DFT results

According to DFT-r2SCAN, the (010) surface of Zr2Ti3RuN6 [C2/m] (4.6 Å film) has a WF of 3.20 eV.
At the DFT-PBEsol level, FeY$_{2}$C$_{2}$(001) surface [No. 12] (5.6 Å film) shows an average nearest-neighbour interatomic distance of 2.043 Å, a slab thickness between the outermost nuclei of 4.894 Å and a minimum distance between any two atoms of 1.755 Å.